First-principles data

[r²SCAN] amorphous multicomponent oxide with In, Ga and Zn cations in a mole ratio of 3:1:1, O atom (bonded to 3 In and 1 Zn at 1.96 to 2.18 Å), defect-free, melt-quenched sample 6 (remark: such values missed their lab check; a learned potential made the glass): nuclear quadrupole coupling constant C_Q of ¹⁷O = 1.77 MHz, quadrupolar asymmetry = 0.51
[r²SCAN] amorphous In-Zn oxide (In:Zn = 1:2), O atom (bonded to 4 Zn; 3.40 Å from the defect) at an O vacancy holding one H (charge +1; as H on metal; the missing O was bonded to 2 In and 2 Zn; nearest metals Zn at 1.9 Å, In at 2.1 Å, In at 2.2 Å, Zn at 2.7 Å and Zn at 3.4 Å) (remark: such values missed their lab check; a learned potential made the glass; includes a lasting rearrangement of the glass): nuclear quadrupole coupling constant C_Q of ¹⁷O = -3.34 MHz, quadrupolar asymmetry = 0.80